Computed values

formula & symmetry & case & functional & N(E) within ~0.4 eV of E_F [states/eV per atom] \\
\hline
Ca8PdAu5 & I-4 & neutral Ca interstitial, 28-atom cell & DFT (LDA) & 0.577 \\